DFT results

2H-MoS2 (space group #194), Rh_Mo
functional: DD-RSH-CAM
distance from the Rh atom to its nearest neighbour, S (charge -2): 2.28 Å
displacement of the Rh atom from the lattice site (charge -2): 0.59 Å